Simulation summary

Q: What does DFT-PBEsol give for trigonal Zn4Ca2S5Se in P3m1?
A: The mh* (harmonic average over directions) is 0.442 m_0.

Task: estimate the DFT (LDA) result for rhombohedral AlZnSbTe in R3m.
Answer: mh* (harmonic average over directions) 0.192 m_0

Task: estimate the DFT-PBEsol result for MgSb2 in Pna21.
Answer: mh* (harmonic average over directions) 0.593 m_0, arithmetic mean of the Voigt and Reuss shear moduli 11.49 GPa, aggregate Young's modulus Y (VRH) 30.90 GPa, Poisson's ratio (Voigt–Reuss–Hill average) 0.345 and speed of sound (longitudinal, polycrystalline) 3.409 km s⁻¹

Task: estimate the TM result for rhombohedral AlScBi2O6 in R3 (remark: doubtful).
Answer: mh* (harmonic average over directions) 1.808 m_0